An H atom (neighbours Zn at 1.75 Å (which has 4 O), In at 2.06 Å (5 O), In at 2.13 Å (5 O), In at 2.30 Å (4 O); nearest O at 2.41 and 2.47 Å) at an O vacancy with one H 3.4 Å away (charge -1; as H on metal; the missing O was bonded to 3 In and 1 Zn; the metals nearest to the vacant site are In at 1.7 Å, In at 2.0 Å, In at 2.4 Å, In at 2.5 Å and Zn at 3.7 Å) in amorphous indium-zinc oxide (5:1 In:Zn) was studied in LAK on r2SCAN geometries (remark: such values missed their lab check, which had only other elements; a learned potential made the glass; the structure isn't a minimum in HSE06; it may ionize in a larger cell; metals trap two of the electrons, and in HSE06 such forms are almost never as stable as charge +1), where its ²H C_Q equals 0.020 MHz and its EFG asymmetry parameter η equals 0.85.
Within HSE06 on r2SCAN+rVV10 geometries, Zn/W co-doped tetragonal ZrO2 (P42/nmc) with 3.12% Zn and 3.12% W on the cation sites (stress-free, one quasi-random Zr30ZnWO64 cell) (remark: the same calculation in r2SCAN+rVV10 missed its lab check) is found to have an energy relative to the polar o-phase (Pca2_1) of 12.6 meV per formula unit.
Interstitial sulfur (S_i) diffusion in TaC (Fm-3m) (at rest S takes a site of C and pushes that atom out, under 1 bar of S2, as if the solution stayed dilute and no compound formed) was studied in RPBE + harmonic transition-state theory on rescaled r2SCAN geometries and vibrations (remark: not checked against measurements; the small cell strains the interstitial, raising its energy; the small cell strains the saddle, raising its energy), where its log₁₀[Φ/(atoms m⁻¹ s⁻¹)] at 100 °C equals -109.4, its log₁₀[Φ/(atoms m⁻¹ s⁻¹)] at 400 °C equals -52.9 and its log₁₀[Φ/(atoms m⁻¹ s⁻¹)] at 800 °C equals -26.7.
Within DD-r2SCAN, the vacancy–vacancy complex (Va_Hf–Va_O) in m-HfO2 (on the O site with 3 Hf neighbours at a mean 2.08 Å, net spin 0 μB at charge -2 and 1 μB at charge -3, in a metastable form at charge -2) (remark: the host also self-traps holes; such values missed their lab check) is found to have a vertical PL energy, valence band hole captured by the defect at q = -3 of 4.12 eV and a vertical absorption energy for exciting a valence band electron to the defect at charge -2 of 6.54 eV.
A Si atom (bonded to 4 O at 1.62 to 1.75 Å; 2.5 Å from the defect's centre; 1.7 Å into the amorphous SiO2 from the Si/SiO2 interface at the channel's lower face) at an O vacancy (charge +2; 1.7 Å into the amorphous SiO2 from the SiO2/Hf0.5Zr0.5O2 interface nearest the channel's lower face) in a stack of Hf0.5Zr0.5O2/SiO2 on Si(001) was studied in hybrid DFT (HSE06) (remark: one small model of the interface), where its ground-state Si partial charge from intrinsic atomic orbitals equals 1.81 e.
Within RPBE at r2SCAN's lattice, the fluorine–fluorine complex (F_i–F_i) in wurtzite GaN (P6_3mc) (charge -1, Cs symmetry) is found to have a length of the shortest F–Ga bond at the defect center of 1.951 angstrom and a length of the 2nd shortest F–Ga bond at the defect center of 1.963 angstrom.
Within LAK on r2SCAN geometries, R3m InGaZnO4 with Sn substituted for 6.25% of the Zn atoms (7.7×10²⁰ cm⁻³) (crystal with Ga and Zn in separate layers, periodic array of neutral dopants, at the undoped r2SCAN lattice, no spin-orbit coupling) (remark: not checked against measurements) is found to have an EF − EC (undoped host with the same number of electrons in jellium) of 1.390 eV.
Within r2SCAN molecular dynamics, a knocked-on boron atom in BN (F-43m) (bonded to 4 N, 184-atom cell at 0 K, kicked along [-1 1 0.2], 43° from pointing at a bonded neighbour, on a line that passes 0.3 Å from the B atom 2.5 Å ahead, one trajectory after a recoil of 117 eV) is found to have a recoil atom kinetic energy after 23.14 fs of 0.26 eV, a recoil atom kinetic energy after 33.89 fs of 0.40 eV, a recoil atom kinetic energy after 51.09 fs of 3.85 eV, a recoil atom kinetic energy after 77.07 fs of 1.91 eV, a recoil atom kinetic energy after 114.93 fs of 0.98 eV and a recoil atom kinetic energy after 171.02 fs of 0.56 eV.
Within LC-ωPBE-D3(BJ)/SMD//B3LYP-D4 with no outer waters, the aqueous conversion of [Fe(C2O4)(OH)(H2O)3]⁻ (octahedral, quintet, ligand bound by 2 carboxyl O) to [Fe(C2O4)(OH)(H2O)]⁻ (tetrahedral, quintet, ligand bound by 2 carboxyl O) (balanced by liquid water; ligand, in any protonation state: oxalate) (remark: not checked against measurements) is found to have a ΔG°(25 °C) of -1.8 kJ/mol.
An O atom (bonded to 1 In and 3 Zn; 3.16 Å from the defect) at an O vacancy holding one H (charge +1; as H on metal; the missing O was bonded to 2 In and 2 Zn; nearest metals Zn at 1.9 Å, In at 2.3 Å, Zn at 2.6 Å, In at 2.7 Å and Zn at 3.1 Å) in amorphous indium-zinc oxide (1:2 In:Zn) was studied in HSE06 on r2SCAN geometries (remark: such values missed their lab check; a learned potential made the glass), where its nuclear quadrupole coupling constant C_Q of ¹⁷O equals -2.43 MHz.
Re_5 on single-layer WS2 (lowest form found, unreacted with the surface) was studied in rev-vdW-DF2 (remark: the same calculation in r2SCAN+rVV10 missed its lab check; rests on an intact structure that is metastable against reacting with the surface), where its E_frag (3 + 2 atoms, fragments adsorbed) equals 5.34 eV.
A Ga atom (with a share of the trapped electrons; neighbours O at 1.88, 1.90 and 1.94 Å; nearest metal Zn at 2.53 Å; 1.61 Å from the defect) at an O vacancy (charge 0; the missing O was bonded to 1 Ga and 3 Zn; nearest metals Ga at 1.6 Å, Zn at 1.6 Å, Zn at 2.1 Å, Zn at 2.4 Å and Ga at 3.4 Å) in amorphous oxide with a metal composition of In:Ga:Zn = 1:3:6 was studied in DFT (r2SCAN) (remark: such values missed their lab check; a learned potential made the glass), where its ⁷¹Ga quadrupolar coupling constant C_Q equals -11.2 MHz and its EFG asymmetry parameter η equals 0.38.
Within RPBE, Zr at the Σ13 (431)[-111] STGB in fcc Cu (one solute atom per 0.98 nm²) (remark: only its sign in r2SCAN was checked against measurements) is found to have a ΔW_sep per solute atom (Rice-Wang), as-cleaved solute site, negative for embrittlement of 0.96 eV.
An O atom (bonded to 2 In and 1 Ga; 2.94 Å from the defect) at an O vacancy (charge +2; the missing O was bonded to 1 In and 3 Zn; nearest metals Zn at 1.9 Å, Zn at 2.1 Å, In at 2.5 Å, Zn at 2.6 Å and Zn at 3.1 Å) in amorphous oxide with a metal composition of In:Ga:Zn = 2:1:3 was studied in DFT (r2SCAN) (remark: not checked against measurements; a learned potential made the glass; without the cell's charged background, about 0.2 eV higher per unit of positive charge; with the core hole its sign may differ), where its O 1s XPS binding energy shift (initial-state approximation) referenced to the mean of all O sites in the defect-free film equals -0.25 eV and its O 1s binding energy shift in the initial-state approximation, relative to the same atom without the defect equals 0.17 eV.
The band of the rock of CH3 bonded to Si (mixed with the antisymmetric Si-C stretch of CH3 bonded to Si; the 2nd highest in wavenumber of 3 such; 2 modes per cell) at the reacting site after the step O-H* + SiMe3(NMe2) → O-SiMe3* + HNMe2 on α-quartz SiO2(0001) covered with geminal silanols at a density of 9.7 nm⁻² (1.4 nm² cell) was studied in rev-vdW-DF2 (remark: not checked against measurements; the product may have lower forms), where its IR band intensity per simulation cell (electric field along the surface normal) equals 5.6 km/mol.
Within RPBE//rev-vdW-DF2, (CH3)2NNH2(a) → CH3N(CH2)NH2(a) + H(a) on Ru(0001) precovered with 1.3 2,4-dimethylpentadienyl/nm² (1.59 nm² cell, dmpd: 2,4-dimethylpentadienyl) is found to have a forward activation barrier from the adsorbed reactant of 0.84 eV.
planar-constrained hexagonal h-ZnO with 8.33% of the cations replaced by Li and 8.33% by B (stress-free, one quasi-random Zn40Li4B4O48 cell) was studied in r2SCAN+rVV10, where its mean net Bader charge of Zn equals 1.31 e, its mean net Bader charge of Li equals 0.89 e, its mean net Bader charge of B equals 2.39 e and its mean net Bader charge of O equals -1.36 e.
A recoiling Ga atom in InGaAs2 (CuAu-ordered zinc blende structure, bonded to 4 As, 144-atom cell at 0 K, kicked along [0.33 -1 -0.5], 25° from pointing at a bonded neighbour, on a line that passes 1.0 Å from the As atom 2.3 Å ahead, one trajectory after a recoil of 11.9 eV) was studied in r2SCAN molecular dynamics, where its displacement of the primary knock-on atom from its lattice site at 57.13 fs equals 1.86 angstrom, its displacement of the primary knock-on atom from its lattice site at 90.4 fs equals 2.53 angstrom, its displacement of the primary knock-on atom from its lattice site at 131.74 fs equals 2.80 angstrom, its displacement of the primary knock-on atom from its lattice site at 199.24 fs equals 2.61 angstrom, its displacement of the primary knock-on atom from its lattice site at 290.06 fs equals 2.58 angstrom and its displacement of the primary knock-on atom from its lattice site at 436.63 fs equals 2.53 angstrom.
Within LAK on r2SCAN geometries, a Zn atom (bonded to 3 O and 1 H; to 4 O without the defect; 1.76 Å from the defect) at an O vacancy holding two H (charge 0; as two H on metals; the missing O was bonded to 1 Ga and 3 Zn; nearest metals Zn at 2.0 Å, Ga at 2.2 Å, Zn at 2.3 Å, Zn at 2.3 Å and Ga at 3.3 Å) in amorphous gallium-zinc oxide (1:2 Ga:Zn) (remark: such values missed their lab check; a learned potential made the glass; the sign means little, as η is near 1) is found to have a ⁶⁷Zn C_Q of -30.9 MHz.
Cadmium at the indium position (Cd_In) in ordered In0.25Al0.75P (P-43m) (an ordered alloy) was studied in r2SCAN with HSE06 band edges (remark: this method missed its lab check), where its highest stable defect charge state equals 0.00 e and its lowest value of q among the stable charge states equals -1 e.
An O atom (bonded to 1 In, 1 Ga and 1 Zn; to 2 In, 1 Ga and 1 Zn without the defect; 3.28 Å from the defect) at an O vacancy (charge 0; the missing O was bonded to 2 In and 2 Ga; nearest metals Ga at 1.7 Å, In at 1.9 Å, Ga at 2.6 Å, In at 2.7 Å and Ga at 3.6 Å) in amorphous In-Ga-Zn oxide (In:Ga:Zn = 2:3:1) was studied in HSE06 on r2SCAN geometries (remark: such values missed their lab check; a learned potential made the glass), where its nuclear quadrupole coupling constant C_Q of ¹⁷O equals 3.79 MHz.
A surface C atom (bonded to 3 C, and to Si of the adsorbate; 0.2 Å above the adsorbate-free surface's top heavy atom) beside reacted SiCl4 (split into Cl3Si (on C) and Cl (on C)) on clean diamond C(100)(2×1), symmetric-dimer reconstruction (coverage 0.99 per nm²) was studied in r2SCAN+rVV10 (remark: other products may be lower), where its minimum bond distance r_min(C–C) equals 1.56 angstrom, its longest C-C bond distance equals 1.66 angstrom and its distance from surface C to the bonded Si atom of the adsorbate equals 1.95 angstrom.
Within rev-vdW-DF2, the reaction SiHCl3* → SiHCl2* + Cl* on Ni-terminated δ-Ni2Si(100) (axes b < a < c) precovered with 22.9 Ni per nm² (1.05 nm² cell) (remark: this method missed its lab check on clean surfaces' barriers; an adsorbed state may be short-lived; it may split as it lands; the saddle is mainly another motion than the bond's breaking) is found to have a forward activation barrier from the adsorbed reactant of 0.21 eV.
Within HSE06-D3//r2SCAN+rVV10, SiMe3(NMe2) adsorbed on bare amorphous Al2O3 (coverage 0.90 per nm², intact) (remark: not checked against measurements; one small patch, and a learned potential made the glass; at best metastable, as a reacted form is lower in r2SCAN+rVV10) is found to have a ΔE_ads (negative means binding) of -1.98 eV.